Within DFT-PBE, CdHgSTe [R3m, No. 160] (+3% biaxial strain parallel to (0001)) is found to have a lowest ω_opt(Γ) (< 0 if imaginary) of 18.54 1/cm.

ordered Ge0.4Sn0.6 [R-3m, No. 166] was studied in AM05, where its D(E) averaged from about 0.2 eV below to about 0.2 eV above E_F equals 0.168 states/eV per atom.

Within DFT-PBEsol, HfNbTiO6 [P3m1, No. 156] (remark: doubtful: it includes the strain energy of another functional's geometry) is found to have an E_f of -3.07 eV/atom.

WAl2 [Fm-3m, No. 225] was studied in revTPSS, where its volume per atom equals 18.5 Å^3/atom.

Within DFT-HSE06, titanium nitride fluoride (TiNF) [F-43m, No. 216] is found to have a calculated E_g^dir of 3.763 eV.

Within PET-OMAD-S (machine-learned potential), HfSi2O6 [C222] is found to have a volume per atom of 16.9 Å^3/atom.

KAlZr2O6 [Amm2, No. 38] (input structure: Amm2 (No. 38)) was studied in DFT-PBEsol, where its volume per atom equals 18.0 Å^3/atom.

Sc3YIn2B3N9 [P31m, No. 157] was studied in SevenNet-0 (machine-learned potential), where its lowest ω_opt(Γ) (< 0 if imaginary) equals -313.7 1/cm.